Task: estimate the r²SCAN result for Li3Sn (R-3m).
Answer: magnetic moment 0.00 μB per atom